{"formula": "Cs2GeF2Br4", "sg": "I4/mmm", "xc": "PET-MAD-S 1.6 (machine-learned potential)", "formation energy from the elements [eV atom⁻¹]": -1.9}
{"formula": "ScYNa2Se4", "sg": "P2/m, #10", "xc": "r2SCAN+D3(BJ)", "formation energy from the elements [eV atom⁻¹]": -1.9}
{"formula": "AlPdSr2", "sg": "R3m, #160", "xc": "r²SCAN", "formation energy from the elements [eV atom⁻¹]": -0.5}
{"formula": "Ca5InGa2", "sg": "I4/mcm", "xc": "r²SCAN", "formation energy from the elements [eV atom⁻¹]": -0.5}
{"formula": "ordered Zr0.6Ti0.4S2", "sg": "C2/m, #12", "xc": "rVV10", "formation energy from the elements [eV atom⁻¹]": -1.6}
{"formula": "ordered HfSe0.5Te1.5", "sg": "Pm, #6", "xc": "r2SCAN+D3(BJ)", "formation energy from the elements [eV atom⁻¹]": -1.1}
{"formula": "NiFe4Mn2", "sg": "R-3m, #166", "xc": "r²SCAN", "formation energy from the elements [eV atom⁻¹]": 0.6}
{"formula": "Sn3Mg4Ca", "sg": "P4/mmm, #123", "xc": "PBEsol", "formation energy from the elements [eV atom⁻¹]": -0.3}
{"formula": "Sn2CuAuAg7", "sg": "Cm, #8", "xc": "PET-OMat-S (machine-learned potential)", "formation energy from the elements [eV atom⁻¹]": 0.0}
{"formula": "SnZrS2Se2", "sg": "Pmn21, #31", "case": "2D slab, number of layers: 1", "xc": "MS-B86bl", "remark": "doubtful: it includes the strain energy of another functional's geometry", "formation energy from the elements [eV atom⁻¹]": -0.9}
{"formula": "Sn4AuPt2", "sg": "R-3m, #166", "xc": "PBEsol", "formation energy from the elements [eV atom⁻¹]": -0.5}
{"formula": "Rb2HOCl", "sg": "P21/m, #11", "xc": "PBEsol", "formation energy from the elements [eV atom⁻¹]": -1.6}